DFT results

CHCCHCHC on Ir(100)
functional: optB88-vdW//rev-vdW-DF2
remark: the same calculation in rev-vdW-DF2 missed its lab check
formation energy (against CH4(g) and H2(g)): 4.08 eV

Al(CH₃)F(ads) on (Al,Rh)-terminated RhAl(110) with Al(CH₃)(ads) already present at 6.9 nm⁻², 1.01 nm² surface supercell
functional: optB88-vdW//rev-vdW-DF2
remark: the same calculation in rev-vdW-DF2 missed its lab check on clean surfaces; the layer rearranges into a higher form than its reference, and a lower one may exist; an adsorbed state may be short-lived
formation energy (against Al(s), CH4(g), HF(g) and H2(g)): -1.14 eV
change in adsorption energy from the clean surface (positive if weaker): 1.55 eV

CH₃CH(CH₂)CH₃ adsorbed on aluminum-terminated Al₃Ta(110) after deposition of 17.2 at./nm² of aluminum, 1.4 nm² surface supercell
functional: optB88-vdW//rev-vdW-DF2
remark: the same calculation in rev-vdW-DF2 missed its lab check on clean surfaces; the surface itself rearranges
formation energy (against CH4(g) and H2(g)): 2.19 eV
change in adsorption energy from the clean surface (positive if weaker): 0.20 eV

N vacancy in the vicinity of the a-Si₃N₄/a-Al₂O₃ interface, 4.1 Å into the a-Si₃N₄ layer from interface 2, bonded to 2 Si, EF at EV(a-Si₃N₄), reference: N₂ molecules
functional: DFT-r2SCAN
remark: one site in one model; its rebonding leaves an atom further out short of a bond; not converged with the cell's size; not checked against measurements
formation energy (charge +3): 1.12 eV

Hf_Ga point defect close to the interface of amorphous Al₂O₃ on amorphous InGa₃Zn₂O₈, 0.2 Å into the amorphous InGa3Zn2O8 from interface 1, at a site bonded to 4 O, Fermi level at the VBM of amorphous InGa3Zn2O8, against hcp Hf and α-Ga
functional: DFT-r2SCAN
remark: one site in one model; not checked against measurements
formation energy (charge +1): -6.25 eV

O vacancy in the vicinity of the a-Al₂O₃/a-HfO₂ interface, distance to interface 1 = 3.0 Å, in a-Al₂O₃, Al coordination number 3, EF − E_VBM(a-HfO₂) = 0, μ from the O₂ molecule
functional: DFT-r2SCAN
remark: one site in one model; a lower structure may be missing; not checked against measurements
formation energy (charge +2): -0.44 eV

C₂H₅ adsorbed on the (0001) face of ruthenium after preadsorption of 1.9 C5H4CH3 groups per nm², 1.59 nm² surface supercell
functional: r2SCAN+rVV10//rev-vdW-DF2
remark: the same calculation in rev-vdW-DF2 missed its lab check on clean surfaces
formation energy (against CH4(g) and H2(g)): 0.92 eV

CH2C(CH2)NC adsorbed on Ni-terminated δ-Ni2Si(100) (axes b < a < c) precovered with 8.6 SiCl per nm², 1.05 nm² cell
functional: rev-vdW-DF2
remark: this method missed its lab check on clean surfaces; the layer has a lower arrangement that the search missed
formation energy (against CH4(g), NH3(g) and H2(g)): 8.29 eV

interstitial Cl in amorphous InGaZnO4, at a site where it rests at charge -1 as a chloride ion, with Cl bonded to Zn at 2.39 Å, Ga at 2.57 Å, In at 2.57 Å, Fermi level at the conduction band minimum, against ½Cl2
functional: DFT-r2SCAN
remark: a learned potential made the glass; not checked against measurements; one site in one model
formation energy (charge -1): 0.06 eV

near-interfacial oxygen vacancy in the SiO₂/Si(001) system, 3.1 Å into a-SiO₂ from interface 2, 2 Si neighbors (EF = E_VBM of Si, μ set by O₂ molecules)
functional: HISS
remark: one site in one model; the carrier is trapped on other atoms nearby; its rebonding leaves an atom further out short of a bond; the defect moves or rebonds away from this site; not checked against measurements
formation energy (charge +1): 6.95 eV

acac adsorbed on Al-terminated θ-CuAl2(001) precovered with 10.9 Al per nm², 1.83 nm² cell, acac: acetylacetonate
functional: RPBE//rev-vdW-DF2
remark: the same calculation in rev-vdW-DF2 missed its lab check on clean surfaces; the surface itself rearranges; the layer rearranges into a higher form than its reference, and a lower one may exist
formation energy (against CH4(g), H2O(g) and H2(g)): 5.19 eV

O interstitial in 2:1:1 (In:Ga:Zn) amorphous In-Ga-Zn oxide, site whose q = 0 relaxed structure is a peroxide, cation distances 2.05 Å (Ga), 2.49 Å (In) and 2.60 Å (In) for one O, 2.15 and 2.21 Å (both In) for the other, n-type limit with EF at the CBM, ½O₂ reservoir
functional: HSE06 (relaxed in HSE06)
remark: a learned potential made the glass; not checked against measurements, and a related check on crystals missed; one site in one model; a lower form of another sort isn't counted
formation energy (charge -1): 0.72 eV

cyclic surface species [CCHCHCHCH] on the Al termination of Ni₂Al₃(101̄1)
functional: r2SCAN+rVV10//rev-vdW-DF2
remark: the same calculation in rev-vdW-DF2 missed its lab check
formation energy (against CH4(g) and H2(g)): 5.51 eV

C₂H₅ on CH₂CHCHCH₂-precovered Mo(110) (1.8 CH₂CHCHCH₂/nm²), 1.12 nm² surface supercell
functional: rev-vdW-DF2
remark: this method missed its lab check on clean surfaces; the layer has a lower arrangement that the search missed
formation energy (against CH4(g) and H2(g)): 0.58 eV
change in adsorption energy from the clean surface (positive if weaker): 0.18 eV

CHOH* on Rh(111) with C5H5 preadsorbed at 1.3 nm⁻², 1.57 nm² surface supercell
functional: RPBE//rev-vdW-DF2
remark: the same calculation in rev-vdW-DF2 missed its lab check on clean surfaces
formation energy (against CH4(g), H2O(g) and H2(g)): 1.93 eV

near-interfacial O_i defect in a heterostructure of HfO₂/SiO₂ on Si₀.₅Ge₀.₅(001) epitaxially strained to Si, 6.7 Å into the Si0.5Ge0.5 from interface 1, the upper (001) face of Si0.5Ge0.5 against SiO2, bonded to 2 Si at charge 0, Fermi level at the VBM of Si0.5Ge0.5, against O2 molecules
functional: HISS
remark: one site in one model; not converged with the cell's size; not checked against measurements
formation energy (charge 0): -3.15 eV

Co(CH3N(CH2)CH2CH2N(CH3)CH3)Cl2 adsorbed on Co/Si-terminated CoSi2(110)
functional: r2SCAN+rVV10//rev-vdW-DF2
remark: the same calculation in rev-vdW-DF2 missed its lab check; some starts fell apart, so it may be short-lived
formation energy (against Co(s), CH4(g), NH3(g), HCl(g) and H2(g)): 2.88 eV

O vacancy in the interfacial region of orthorhombic Hf₀.₅Zr₀.₅O₂(100) on amorphous Al₂O₃, 2.1 Å into the orthorhombic Hf0.5Zr0.5O2 from interface 1, at a site bonded to 2 Hf + 1 Zr, Fermi level at the VBM of orthorhombic Hf0.5Zr0.5O2, against O2 molecules
functional: HISS
remark: one site in one model; not checked against measurements
formation energy (charge +2): -3.17 eV
formation energy (charge +1): 1.55 eV
formation energy (charge 0): 6.67 eV
formation energy (charge -1): 12.95 eV
formation energy (charge -2): 18.91 eV

Ge monovacancy in the vicinity of the Si₀.₅Ge₀.₅(001)/SiO₂ interface with Si₀.₅Ge₀.₅ epitaxially strained to Si, interface 2, 3.3 Å on the Si₀.₅Ge₀.₅ side, 2 Ge + 2 Si coordination at the site, EF = EV of Si₀.₅Ge₀.₅, vs. Ge
functional: HISS
remark: one site in one model; not converged with the cell's size; not checked against measurements
formation energy (charge +1): 4.12 eV

near-interface O interstitial at HfO₂ on GaN(0001), 0.5 Å into the GaN from interface 1, the Ga face, (0001), of GaN against HfO2, bonded to 4 Ga at charge +1, bonded to 1 Ga + 1 Hf + 1 N at charge 0, Fermi level at the VBM of GaN, against O2 molecules
functional: HISS
remark: one site in one model; not checked against measurements
formation energy (charge 0): 0.45 eV

N on Si's site near the interface of pseudomorphic Si0.75Ge0.25 on Si(001), 7.2 Å into the Si from interface 1, at a site bonded to 4 Si, Fermi level at the VBM of Si0.75Ge0.25, against N2 molecules and Si
functional: DFT-HSE06
remark: one site in one model; not checked against measurements
formation energy (charge +1): 1.51 eV
formation energy (charge 0): 1.71 eV
formation energy (charge -1): 2.34 eV

Si vacancy near the SiO₂/4H-SiC(11̄00) interface, 5.5 Å into the 4H-SiC from interface 1, at a site bonded to 4 C, Fermi level at the VBM of 4H-SiC, against Si
functional: DFT-HSE06
remark: one site in one model; the defect moves or rebonds away from this site; not checked against measurements
formation energy (charge +2): 3.91 eV
formation energy (charge +1): 5.17 eV
formation energy (charge 0): 7.24 eV

Al/Ru-terminated RuAl(110) with adsorbed CH₂NC(CH₃)NCH
functional: optB88-vdW//rev-vdW-DF2
remark: the same calculation in rev-vdW-DF2 missed its lab check; some starts fell apart, so it may be short-lived
formation energy (against CH4(g), NH3(g) and H2(g)): 3.75 eV

SiHI2 adsorbed on Ru/Si-terminated CsCl-type RuSi(110) precovered with 12.3 O per nm², 0.97 nm² cell
functional: optB88-vdW//rev-vdW-DF2
remark: the same calculation in rev-vdW-DF2 missed its lab check on clean surfaces; the surface itself rearranges; the layer rearranges into a lower form than its reference; the search may have missed a lower arrangement of the layer; may include a further rebuilding of the surface
formation energy (against HI(g), SiH4(g) and H2(g)): -1.87 eV
change in adsorption energy from the clean surface (positive if weaker): 1.58 eV